Simulation summary

Q: What does HSE06 hybrid DFT give for the (010) surface of Ni3Sb2As2 (space group P21/c) (6.4 Å film) (remark: doubtful: it includes the strain energy of another functional's geometry)?
A: The surface energy is 0.96 J/m².

Q: What does r2SCAN meta-GGA give for Pd₅Ag₄(100) (space group No. 139) (4.2 Å thick film)?
A: The surface energy is 1.59 J/m².

Task: estimate the MACE-MPA-0 (machine-learned potential) result for Fe₄Pt₃Pd₂(001) (space group No. 12) (23.0 Å thick film).
Answer: surface energy 2.00 J/m²

Task: estimate the mBEEF result for Ba₂CaUO₆(010) (space group No. 14) (6.1 Å thick film) (remark: doubtful: it includes the strain energy of another functional's geometry).
Answer: surface energy 1.00 J/m²

Q: What does GGA-PBEsol give for the (100) surface of SrAgTeF (space group P4/nmm) (8.6 Å film)?
A: The surface energy is 0.55 J/m².

Task: estimate the r2SCAN meta-GGA result for the (010) surface of Sr2CeIrO6 (space group P21/c) (11.7 Å film).
Answer: surface energy 1.22 J/m²

Task: estimate the GGA-PBEsol result for the (100) surface of MgPt5Ag2 (space group I4/mmm) (5.9 Å film).
Answer: surface energy 1.89 J/m²

Task: estimate the PET-OMAD-S (machine-learned potential) result for Y₃Zn₂Ga(110) (space group No. 123) (5.0 Å thick film).
Answer: surface energy 1.07 J/m²

Q: What does HSE06 hybrid DFT give for the (110) surface of Pd4AgO8 (space group C2/m) (5.2 Å film) (remark: doubtful: it includes the strain energy of another functional's geometry)?
A: The surface energy is 1.11 J/m².

Task: estimate the EAM (force field) result for triiron aluminide(100) (space group No. 139) (8.0 Å thick film).
Answer: surface energy 1.48 J/m²

Task: estimate the HSEsol result for Ti₂In₃(110) (space group No. 83) (9.5 Å thick film) (remark: doubtful: it includes the strain energy of another functional's geometry).
Answer: surface energy 1.53 J/m²

Q: What does HSE06 hybrid DFT give for Ca₂Ir₂In(100) (space group No. 127) (10.3 Å thick film) (remark: doubtful: it includes the strain energy of another functional's geometry)?
A: The surface energy is 1.12 J/m².